DFT results

Q: What does DFT-PBEsol give for HfO₂ in Pca2₁, orthorhombic (under +1.5% shear between [100] and [010])?
A: The hole mass (harmonic mean over directions) is 1.942 m_e, the energy relative to the unstrained cell is 1.049 meV/atom and the shear stress is 2.050 GPa.

Q: What does DFT-PBEsol give for ZrSiC₂ in P3m1, trigonal (+0.8% equibiaxial strain in (0001))?
A: The hole mass (harmonic mean over directions) is 1.067 m_e, the energy relative to the unstrained cell is 1.703 meV/atom and the mean in-plane stress, positive in tension is 2.565 GPa.

Q: What does DFT-PBE give for CuBS₂ in I4̄2d, tetragonal?
A: The hole mass (harmonic mean over directions) is 0.693 m_e.

Task: estimate the DFT-PBE result for LuRbSeTe in Pmm2, orthorhombic (remark: doubtful).
Answer: hole mass (harmonic mean over directions) 0.921 m_e